As0.37Te0.35Se0.28 glass; r²SCAN with HSE06's shift (remark: a learned potential made the glass); n at 1550 nm: 3.640
Zr0.74La0.2Y0.06O1.87 glass; DFT-r2SCAN (remark: a learned potential made the glass); static relative permittivity: 23.832
Si0.64C0.36 glass (mass density 2.618 g cm⁻³); r²SCAN+rVV10 (remark: a learned potential made the glass); constant-volume specific heat (harmonic approximation, 500 K): 0.947 J/g·K; constant-volume specific heat (harmonic approximation, 600 K): 0.993 J/g·K
SiMgOxNy glass (Si:Mg = 91:9, O:N = 18:82); r²SCAN+rVV10 (remark: a learned potential made the glass; this method failed its lab check; its conductivities tend to be low); Allen-Feldman thermal conductivity at 600 K: 1.67 W m⁻¹ K⁻¹